Computed values

Formula  Symmetry  System  Functional  Result  experiment
D019 GaFe₃  -  [0001] axis strained by +2%, remaining dimensions unchanged  TASK  density of electronic states g(E) within roughly 0.2 eV on either side of the Fermi level 0.679 states/eV per atom; spin polarisation in the vicinity of the Fermi level -48.72 %; maximum site-projected spin moment 2.646 μB  unstrained GaFe3 (Fm-3m): ordered moment 1.5 μB (for Fe, 298 K, site A)
Co₃Ir  Imm2  -  DFT-LDA  density of electronic states g(E) within roughly 0.2 eV on either side of the Fermi level 1.388 states/eV per atom; average band velocity magnitude at E_F 2.447 10⁵ m/s; spin polarisation in the vicinity of the Fermi level 11.78 %; maximum site-projected spin moment 1.315 μB; MAE (positive for easy axis) -1.398 meV per atom; magnetocrystalline anisotropy constant K (K > 0 for an easy axis) -20.26 MJ/m³  -
Sn₂Ba₃Ge₂  Immm  -  AM05  density of electronic states g(E) within roughly 0.2 eV on either side of the Fermi level 0.572 states/eV per atom  -
Ag₄YBa  F4̄3m  -  r2SCAN meta-GGA  density of electronic states g(E) within roughly 0.2 eV on either side of the Fermi level 0.714 states/eV per atom  -
IrRu₃  Pmm2  -  LAK  density of electronic states g(E) within roughly 0.2 eV on either side of the Fermi level 0.781 states/eV per atom; average band velocity magnitude at E_F 6.036 10⁵ m/s  -
Co₈Ru  I4/mmm  -  TM  density of electronic states g(E) within roughly 0.2 eV on either side of the Fermi level 1.152 states/eV per atom; spin polarisation in the vicinity of the Fermi level -45.94 %; maximum site-projected spin moment 1.710 μB  -
TiO  F4̄3m  -  DFT (PBEsol)  density of electronic states g(E) within roughly 0.2 eV on either side of the Fermi level 1.169 states/eV per atom; average band velocity magnitude at E_F 2.659 10⁵ m/s; spin polarisation in the vicinity of the Fermi level 7.75 %; maximum site-projected spin moment 0.084 μB; total energy with respect to the P6̄2m structure 446.6 meV per atom  -
InLu₃C  Pm3̄m  (110) plane strained biaxially by +1.6%, remaining dimensions unchanged  LAK  density of electronic states g(E) within roughly 0.2 eV on either side of the Fermi level 0.098 states/eV per atom  -
InFeHf₂  P4/mmm  -  r2SCAN meta-GGA  density of electronic states g(E) within roughly 0.2 eV on either side of the Fermi level 0.785 states/eV per atom; Voigt–Reuss–Hill shear modulus 40.32 GPa; polycrystalline Young's modulus (Hill) 109.3 GPa; elastic stiffness c11 245.4 GPa; elastic stiffness c12 64.44 GPa; elastic stiffness c13 87.60 GPa  -
In₂CaSb  P4/mmm  at 4.5 GPa  DFT (PBEsol)  density of electronic states g(E) within roughly 0.2 eV on either side of the Fermi level 0.433 states/eV per atom  -
TaSiC₂  Pmm2  -  DFT-LDA  density of electronic states g(E) within roughly 0.2 eV on either side of the Fermi level 0.354 states/eV per atom; average band velocity magnitude at E_F 3.820 10⁵ m/s  -
V₂SiGe  Pmmm  -  DFT (PBEsol)  density of electronic states g(E) within roughly 0.2 eV on either side of the Fermi level 0.709 states/eV per atom; average band velocity magnitude at E_F 4.092 10⁵ m/s  -
Ta3Ru3GeSi2  P-62m  -  r2SCAN+SOC  density of electronic states g(E) within roughly 0.2 eV on either side of the Fermi level 0.577 states/eV per atom  -
6R-TaSe₂  R3m  under uniaxial strain of +1% in the [112̄0] direction  rVV10  density of electronic states g(E) within roughly 0.2 eV on either side of the Fermi level 0.670 states/eV per atom; strain energy 0.853 meV per atom; axial stress under uniaxial loading (tensile positive) 1.208 GPa  -
AuFe₄Hf₅  P4/mmm  in the Ti₅Fe₄Au lattice  DFT (PBEsol)  density of electronic states g(E) within roughly 0.2 eV on either side of the Fermi level 0.446 states/eV per atom  -
PdPtTe₃Se  P3m1  -  vdW-DF3-opt2  density of electronic states g(E) within roughly 0.2 eV on either side of the Fermi level 0.490 states/eV per atom  -